Simulation summary

Calculations on CH2 adsorbed on Mo(110) precovered with 1.1 PhMe per nm² (1.75 nm² cell) with rev-vdW-DF2 (remark: this method missed its lab check on clean surfaces) yield an E_f (vs. CH4(g), H2(g)) of 0.23 eV.
Calculations on PF2/CoSi2(110) with mixed Co/Si termination with optB88-vdW//rev-vdW-DF2 (remark: the same calculation in rev-vdW-DF2 missed its lab check) yield a formation energy E_f with respect to gaseous HF, PH3 and H2 of -1.71 eV.
Calculations on interstitial-type N defect near the boundary of a SiO2 layer on Si3N4 (1.7 Å into the amorphous SiO2 from interface 1, bonded to 3 Si at charge +1, bonded to 2 Si at charge -3, Fermi level at the VBM of amorphous Si3N4, against N2 molecules) with HISS (remark: one site in one model; includes a wider rearrangement of the stack; the defect moves or rebonds away from this site; not converged with the cell's size; not checked against measurements) yield a ΔHf (q = +1) of 3.95 eV and a ΔHf (q = 0) of 4.18 eV.
With DD-PBE0, we obtain for fluorine interstitial (F_i) in a-In-Ga-Zn-O with In:Ga:Zn = 3:2:1 (at a site where it rests at charge -1 as a fluoride ion, with F bonded to Zn at 2.06 Å, Zn at 2.16 Å, In at 2.58 Å, Fermi level at the conduction band minimum, against ½F2) (remark: a learned potential made the glass; not checked against measurements; one site in one model; includes a lasting rearrangement of the glass) a charged-state formation energy (q = -1) of -3.75 eV.
With optB88-vdW//rev-vdW-DF2, we obtain for the cyclo-CH2CH2CH2CH2CH2CH2CH2CH adsorption structure on Pt(111) (remark: the same calculation in rev-vdW-DF2 missed its lab check) an E_f (vs. CH4(g), H2(g)) of 4.92 eV.
Calculations on a C vacancy near the interface of nitrided SiO2 on the polar faces of 4H-SiC (0.8 Å into the 4H-SiC from interface 2, the C face, (000-1), of 4H-SiC against nitrided SiO2, at a site bonded to 1 O + 3 Si, Fermi level at the VBM of 4H-SiC, against graphite) with r2SCAN (remark: one site in one model; not checked against measurements) yield a ΔHf (q = +1) of 0.02 eV, a ΔHf (q = 0) of 0.46 eV, a ΔHf (q = -1) of 3.32 eV and a ΔHf (q = -2) of 6.32 eV.
Calculations on SiF(ads) on Si-terminated t-WSi2(112) (O precoverage = 12.1 nm⁻²) (1.24 nm² cell) with optB88-vdW//rev-vdW-DF2 (remark: the same calculation in rev-vdW-DF2 missed its lab check on clean surfaces; the surface itself rearranges; the layer rearranges into a higher form than its reference, and a lower one may exist; an adsorbed state may be short-lived; may include a further rebuilding of the surface) yield a formation energy E_f with respect to gaseous HF, SiH4 and H2 of -0.56 eV and a ΔΔE_ads vs. clean surface (positive = weaker binding) of 0.62 eV.
With r2SCAN, we obtain for oxygen interstitial (O_i) in a-In-Ga-Zn-O with In:Ga:Zn = 2:3:1 (at a site where it rests at charge 0 as a peroxide ion, with O bonded to Ga at 2.09 Å, In at 2.26 Å, In at 2.42 Å, and O bonded to In at 2.18 Å, In at 2.28 Å, Fermi level at the conduction band minimum, against ½O2) (remark: a learned potential made the glass; not checked against measurements, and a related check on crystals missed; one site in one model) a charged-state formation energy (q = 0) of 0.67 eV.
Calculations on CH3CH2CH2C adsorbed on Al/Cu-terminated θ-CuAl2(101) with RPBE//rev-vdW-DF2 (remark: the same calculation in rev-vdW-DF2 missed its lab check) yield an E_f (vs. CH4(g), H2(g)) of 4.63 eV.
With optB88-vdW//rev-vdW-DF2, we obtain for a SiCH3 surface species on C54-TiSi2(131) with Si and Ti in the outermost layer (axis lengths a < b < c) (remark: the same calculation in rev-vdW-DF2 missed its lab check) a formation energy E_f with respect to gaseous CH4, SiH4 and H2 of -0.68 eV.
With optB88-vdW//rev-vdW-DF2, we obtain for surface-bound CH3CCH2 on aluminum-terminated Ni2Al3(10-11) (remark: the same calculation in rev-vdW-DF2 missed its lab check) an E_f (vs. CH4(g), H2(g)) of 2.05 eV.
Calculations on a silicon vacancy (V_Si) in the vicinity of the Si(001)-Si2N2O interface (2.3 Å into the Si from interface 1, at a site bonded to 4 Si, Fermi level at the VBM of Si, against Si) with HISS (remark: one site in one model; a nearby site is lower; a lower state of another sort isn't counted; not checked against measurements) yield a ΔHf (q = -1) of 5.22 eV.
Calculations on Hf(HF)NF/HfN(100) with mixed Hf/N termination with rev-vdW-DF2 (remark: this method missed its lab check; some starts fell apart, so it may be short-lived) yield a formation energy w.r.t. Hf(s) + HF(g) + NH3(g) + H2(g) of -3.09 eV.
Calculations on interstitial F in amorphous Ga2O3 (at a site where it rests at charge -1 as a fluoride ion, with F bonded to Ga at 1.86 Å, Ga at 1.99 Å, Fermi level at the conduction band minimum, against ½F2) with DD-PBE0 (remark: a learned potential made the glass; not checked against measurements; one site in one model) yield a charged-state formation energy (q = -1) of -4.63 eV.
Calculations on SiBr3 on (110)-oriented tetragonal MoSi2 with a mixed Mo/Si terminating layer with optB88-vdW//rev-vdW-DF2 (remark: the same calculation in rev-vdW-DF2 missed its lab check) yield a formation energy E_f with respect to gaseous HBr, SiH4 and H2 of -4.52 eV.
With r2SCAN+rVV10//rev-vdW-DF2, we obtain for SiH3SiHSiH3/RhSi(011) (MnP-type, b < a < c setting, Si-terminated) with 8.8 Cl/nm² preadsorbed (1.58 nm² cell) (remark: the same calculation in rev-vdW-DF2 missed its lab check on clean surfaces; an adsorbed state may be short-lived) an E_f (vs. SiH4(g), H2(g)) of -1.76 eV.
With RPBE//rev-vdW-DF2, we obtain for Al(CH3)3Cl adsorbed on Al-terminated D023-ZrAl3(110) (remark: the same calculation in rev-vdW-DF2 missed its lab check) a formation energy w.r.t. Al(s) + CH4(g) + HCl(g) + H2(g) of 0.64 eV.
With optB88-vdW//rev-vdW-DF2, we obtain for AlH(CH3) adsorbed on Al/Co-terminated CoAl(110) precovered with 14.3 Al per nm² (0.91 nm² cell) (remark: the same calculation in rev-vdW-DF2 missed its lab check on clean surfaces) an E_form (ref. Al(s), CH4(g)) of -0.09 eV and a ΔΔE_ads vs. clean surface (positive = weaker binding) of 1.49 eV.
Calculations on an O vacancy near the nitrided SiO2/Si(001) interface (2.7 Å into the amorphous SiO2 from interface 1, at a site bonded to 2 Si, Fermi level at the VBM of Si, against O2 molecules) with r2SCAN (remark: one site in one model; not checked against measurements) yield a ΔHf (q = +2) of 8.60 eV, a ΔHf (q = +1) of 7.23 eV and a ΔHf (q = 0) of 5.41 eV.
Calculations on interstitial F in amorphous Ga-Zn oxide (Ga:Zn = 2:1) (at a site where it rests at charge -1 as a fluoride ion, with F bonded to Zn at 1.97 Å, Ga at 2.09 Å, Fermi level at the conduction band minimum, against ½F2) with r2SCAN (remark: a learned potential made the glass; not checked against measurements; one site in one model; includes a lasting rearrangement of the glass) yield a charged-state formation energy (q = -1) of -3.55 eV.
Calculations on interstitial H near the Ge(001)/Al2O3 interface (2.2 Å into the amorphous Al2O3 from interface 2, the lower (001) face of Ge against Al2O3, bonded to 1 O at charge +1, bonded to 1 O at charge -1, Fermi level at the VBM of Ge, against H2 molecules) with r2SCAN (remark: one site in one model; the H stays a proton, with its electrons on the stack's own atoms; not checked against measurements) yield a ΔHf (q = 0) of 0.06 eV and a ΔHf (q = -1) of 0.05 eV.
With HISS, we obtain for interstitial oxygen near the interface between amorphous Al2O3 and the underlying amorphous InGaZn4O7 (6.4 Å into the amorphous InGaZn4O7 from interface 2, bonded to 3 In at charge 0, bonded to 3 In at charge -2, Fermi level at the VBM of amorphous InGaZn4O7, against O2 molecules) (remark: one site in one model; the defect moves or rebonds away from this site; not checked against measurements) a ΔHf (q = 0) of 0.63 eV.
Calculations on atomic O adsorbed on Ru/Si-terminated CsCl-type RuSi(110) precovered with 14.4 Si per nm² (0.97 nm² cell) with RPBE//rev-vdW-DF2 (remark: the same calculation in rev-vdW-DF2 missed its lab check on clean surfaces) yield an E_f (vs. H2O(g), H2(g)) of -1.04 eV and a ΔΔE_ads vs. clean surface (positive = weaker binding) of -1.30 eV.
Calculations on a near-interface V_Si at SiO2/relaxed Si0.75Ge0.25(001) (1.2 Å into the Si0.75Ge0.25 from interface 1, at a site bonded to 1 Ge + 1 O + 2 Si, Fermi level at the VBM of Si0.75Ge0.25, against Si) with HISS (remark: one site in one model; includes a wider rearrangement of the stack; the carrier is trapped on other atoms nearby; its rebonding leaves an atom further out short of a bond; not checked against measurements) yield a ΔHf (q = +1) of 2.79 eV.
With RPBE//rev-vdW-DF2, we obtain for atomic H coadsorbed with 3.9 preadsorbed N atoms per nm² on Ir(111) (1.03 nm² cell) (remark: the same calculation in rev-vdW-DF2 missed its lab check on clean surfaces) a formation energy with H2(g) as the reference state of -0.29 eV and a ΔΔE_ads vs. clean surface (positive = weaker binding) of 0.09 eV.
With optB88-vdW//rev-vdW-DF2, we obtain for CCCHC(C)O adsorbed on Al/Cu-terminated η2-CuAl(001) (axes b < c < a) (remark: the same calculation in rev-vdW-DF2 missed its lab check; the surface itself rearranges) a formation energy E_f with respect to gaseous CH4, H2O and H2 of 6.88 eV.
With HSE06 (relaxed in HSE06), we obtain for an O vacancy in amorphous In-W oxide (In:W = 5:1) (mean over sites, Fermi level at the conduction band minimum, against ½O2) (remark: a learned potential made the glass; not checked against measurements; single trapped electrons weren't searched, and may be lower in hybrids; at some sites another trap is over 1 eV lower) a charged-state formation energy (q = 0) of 3.51 eV.
With HSE06, we obtain for oxygen vacancy in 4:1:1 amorphous In-Ga-Sn oxide (In:Ga:Sn cation ratio) (mean over 3 sites with 1 In + 1 Ga + 1 Sn around the O site, Fermi level at the conduction band minimum, against ½O2) (remark: a learned potential made the glass; not checked against measurements) a charged-state formation energy (q = +2) of 1.95 eV.
Calculations on CHOH* on dmbd-precovered Ru(10-15) (1.2 dmbd/nm²) (1.69 nm² cell, dmbd: 2,3-dimethylbutadiene) with rev-vdW-DF2 (remark: this method missed its lab check on clean surfaces) yield a formation energy E_f with respect to gaseous CH4, H2O and H2 of 0.74 eV.
With HISS, we obtain for an interstitial C defect in the near-interface region of an Al2O3/4H-SiC(0001) stack (1.1 Å into the amorphous Al2O3 from interface 1, the Si face, (0001), of 4H-SiC against Al2O3, bonded to 1 Al + 2 O at charge +2, bonded to 3 Al + 1 O at charge -2, Fermi level at the VBM of 4H-SiC, against graphite) (remark: one site in one model; its depth differs with its charge; not checked against measurements) a ΔHf (q = -1) of 7.13 eV.
Calculations on Ga on Si's site near the interface of SiO2 on the polar faces of Al0.25Ga0.75N (2.3 Å into the amorphous SiO2 from interface 1, the metal face, (0001), of Al0.25Ga0.75N against SiO2, at a site bonded to 4 O, Fermi level at the VBM of Al0.25Ga0.75N, against α-Ga and Si) with HSE06 (remark: one site in one model; includes a wider rearrangement of the stack; a hybrid's energy for a metal is a doubtful reference; not checked against measurements) yield a ΔHf (q = 0) of 5.57 eV.
Calculations on surface-bound CH3CHCH on aluminum-terminated NiAl(100) with optB88-vdW//rev-vdW-DF2 (remark: the same calculation in rev-vdW-DF2 missed its lab check) yield an E_f (vs. CH4(g), H2(g)) of 1.65 eV.